Simulation summary

compound, space group, method, remark, ΔH_f [eV per atom], experiment
FeMgBaH6, "F-43m, #216", PBE, -, -0.34, -
Hf3S5Se, "P3m1, #156", PBE+D3(BJ), -, -1.63, -
SbGa2AlN4, "P3m1, #156", PBE, doubtful: it includes the strain energy of another functional's geometry, -0.24, -
monoclinic ZrO2, "P2_1/c, #14", LDA, doubtful: it includes the strain energy of another functional's geometry, -3.83, formation enthalpy = -258.2 kcal/mol (baddeleyite)